compound; symmetry; theory; formation energy from the elements [eV atom⁻¹]
vanadium dioxyfluoride; P1, no. 1; r2SCAN; -2.61
Y4CTe2Se; P2/m, no. 10; r2SCAN; -1.47
Fr2Cu3ZrF12; R-3m, no. 166; r2SCAN; -2.75
CsNa2CuCl4; Cmcm; r²SCAN+rVV10; -1.80
La2PdAg3Sn4; P-4m2, no. 115; r2SCAN; -0.53
Ta2Ru5SiB2; P4/mbm, no. 127; r2SCAN; -0.68
La3Pd2Sn4; C2/m; r2SCAN; -0.90
AgSe2Br6; P-1; r²SCAN+rVV10; -0.17
Zn2MnCl6; C2/c; r²SCAN+U+rVV10; -1.43
Li3Pb2Br7; Cmc21, no. 36; r²SCAN+rVV10; -1.34
Ca3EuPt2Si6; P6/mmm, no. 191; r2SCAN; -0.88
Co3Ni3Cu; P63/m, no. 176; r2SCAN; 0.06